Computed values

formula & case & method & remark & log10(net TOF / s⁻¹) at 150 °C, without competing reactions & log10(net TOF / s⁻¹) at 250 °C, without competing reactions & log10(net TOF / s⁻¹) at 350 °C, without competing reactions \\
\hline
methylated amorphous SiO2 with 2.8 × 10¹⁴ Si-CH3/cm² and 1.4 × 10¹⁴ OH/cm² (SiOCH model) & reaction O-[C3H9Si]* + RuCp2 → O-Ru(C5H5)* + [C3H9Si]C5H5 (RuCp2 = bis(cyclopentadienyl)ruthenium) at a full inhibitor layer of (dimethylamino)trimethylsilane (bound by SiMe3(NMe2) + H* → SiC3H9* + C2H7N; 0.7 per nm²), lateral cell area 1.45 nm², under 10 Pa of gas & transition-state theory on optB88-vdW//r2SCAN+rVV10 & not checked against measurements; a higher saddle may lie on the way; from a constrained structure, not a true saddle; one patch of a glass that a learned potential made; the slab may have a lower form; with estimated vibrations & -32.6 & -26.3 & -22.1 \\
a-Al2O3 slab with 7.2 surface OH per nm² & reaction [C6H6N]* + Mo(CO)6 → [C6H6N]Mo(CO)5* + CO at a full inhibitor layer of aniline (bound by aniline + OH* → C6H6N* + H2O; 4.5 per nm²), less one molecule per cell,, lateral cell area 1.11 nm², under 10 Pa of gas & transition-state theory on r2SCAN+rVV10 & not checked against measurements; one patch of a glass that a learned potential made; the slab has a lower form; with estimated vibrations & -15.8 & -12.8 & -10.8 \\